Within B3LYP-D4/C-PCM, the second transition state in the aqueous cleavage of the Zn-O bond of Zn(OH)(H2O)2-OZn(OH)(H2O)2 (a cluster model of an oxide of In, Ga, Zn or Sn, such as IGZO or ITO) by acetic acid (3 further explicit waters, etchant at 1 mol/L, a path on which the metal first binds the new group; at this point: Zn-O breaks) is found to have a length of the Zn–O bond to the leaving group of 2.633 Å and a magnitude of the imaginary vibrational frequency of 113 cm^-1.